{"compound": "cubic Hg₃TeO₆", "space_group": "Ia3̄", "method": "r2SCAN shifted to the HSE06 gap", "absorption coefficient at 589 nm from direct transitions [per μm]": 0.00, "ideal solar cell efficiency for a 0.5 μm thick absorber with direct absorption only [%]": 1.8}
{"compound": "orthorhombic ordered Mg₀.₅Cd₀.₅Te", "space_group": "Amm2", "method": "hybrid DFT (HSE06)", "calculated smallest direct band-gap energy Eg,dir [eV]": 2.23, "calculated energy gap including spin-orbit interaction [eV]": 1.98, "calculated lowest direct energy gap with spin–orbit effects [eV]": 1.98}
{"compound": "monoclinic RuSc₂Si₂", "space_group": "C2/m", "method": "DFT (r2SCAN)", "imaginary part of the dielectric constant due to interband transitions at 3 eV": 15, "imaginary part of the dielectric constant due to interband transitions at 5 eV": 9.1}
{"compound": "Ca2YWO6", "space_group": "P21/c", "method": "r2SCAN+U", "effective density of states for holes at T = 300 K [cm^-3]": 5.8e+19, "VB1–VB2 splitting in the spin channel of the VBM [eV]": 0.11, "energy separation between the spin-up and spin-down valence-band maxima [eV]": 2.52}
{"compound": "trigonal Pt₂RaO₆", "space_group": "P3̄1m", "method": "hybrid DFT (HSE06)", "maximum magnitude of the atomic-sphere moment μ(Pt) [μB]": 0.31, "maximum magnitude of the atomic-sphere moment μ(O) [μB]": 0.18}
{"compound": "spinel Al₅CuS₈", "method": "DFT (r2SCAN)", "Cu-site Vzz [×10²¹ V/m²]": 0.00}
{"compound": "ZrNiP2", "space_group": "P4/nmm", "method": "DFT (r2SCAN)", "imaginary part of the dielectric constant due to interband transitions at 0.5 eV": 60, "imaginary part of the dielectric constant due to interband transitions at 0.75 eV": 53, "imaginary part of the dielectric constant due to interband transitions at 1 eV": 49, "imaginary part of the dielectric constant due to interband transitions at 1.25 eV": 34, "imaginary part of the dielectric constant due to interband transitions at 1.5 eV": 29, "imaginary part of the dielectric constant due to interband transitions at 2 eV": 21}
{"compound": "monoclinic Ga₃NiCa₃", "space_group": "C2/m", "method": "DFT (r2SCAN)", "Ca-3d N(EF) per eV per Ca atom": 0.36, "Ni-3d N(EF) per eV per Ni atom": 0.45, "Ga-4s N(EF) per eV per Ga atom": 0.031, "Ga-4p N(EF) per eV per Ga atom": 0.61}
{"compound": "tetragonal Zn₄Au₉", "space_group": "I4/m", "method": "DFT (r2SCAN)", "real permittivity ε′ at 633 nm": -13, "imaginary permittivity ε″ at 633 nm": 7.6}
{"compound": "CaHgCdF6", "space_group": "P42nm", "method": "r2SCAN shifted to the HSE06 gap", "threshold energy for direct absorption of 1 per micrometer [eV]": 5.22, "calculated E_onset − Eg [eV]": 0.75, "threshold energy for direct absorption of 10 per micrometer [eV]": 6.06, "absorption coefficient at 589 nm from direct transitions [per μm]": 0.00, "ideal solar cell efficiency for a 0.5 μm thick absorber with direct absorption only [%]": 0.0}
{"compound": "monoclinic Al₃GaZn", "space_group": "P2₁/m", "method": "DFT (r2SCAN)", "imaginary part of the dielectric constant due to interband transitions at 0.5 eV": 234, "imaginary part of the dielectric constant due to interband transitions at 0.75 eV": 153, "imaginary part of the dielectric constant due to interband transitions at 1 eV": 94, "imaginary part of the dielectric constant due to interband transitions at 1.25 eV": 51, "imaginary part of the dielectric constant due to interband transitions at 1.5 eV": 34, "imaginary part of the dielectric constant due to interband transitions at 2 eV": 16}
{"compound": "orthorhombic SrSb₂Se₄", "space_group": "Cmcm", "system": "121Sb Mössbauer spectrum", "method": "r2SCAN+rVV10", "Sb isomer shift relative to InSb [mm/s]": -7.61, "quadrupolar coupling constant at the Sb nucleus [mm/s]": 1.94, "Sb-site Vzz [×10²¹ V/m²]": -4.44, "Sb quadrupolar asymmetry parameter ηQ": 0.14}
{"compound": "orthorhombic Ga₁₃Ta₅", "space_group": "Cmmm", "method": "DFT (r2SCAN)", "volume-normalised absorption cross-section of a small spherical particle in water over 400–700 nm [μm²/μm³]": 6.5, "volume-normalised absorption cross-section of a small spherical particle in water over 700–1350 nm [μm²/μm³]": 3.5}
{"compound": "cubic Rh₇Ca₄As₆", "space_group": "Im3̄m", "method": "DFT (r2SCAN)", "remark": "metallic, and in good metals electrons carry most of the heat", "ratio of bulk to shear moduli (K/G)": 1.77, "longitudinal speed of sound [km/s]": 5.31, "shear wave velocity [km/s]": 3.01, "Debye velocity [km/s]": 3.35, "TD [K]": 387, "amorphous limit of the lattice thermal conductivity [W/(m K)]": 0.95}
{"compound": "orthorhombic GaLa₄SiN", "space_group": "Cmcm", "method": "DFT (r2SCAN)", "average atomic basin volume of lanthanum from Bader analysis [Å^3]": 25.2, "average atomic basin volume of gallium from Bader analysis [Å^3]": 39.8, "average atomic basin volume of silicon from Bader analysis [Å^3]": 40.1, "average atomic basin volume of nitrogen from Bader analysis [Å^3]": 15.0}
{"compound": "Sr2YCu2CoO7", "space_group": "Fmmm", "method": "r2SCAN+U", "magnetization [T]": 0.28}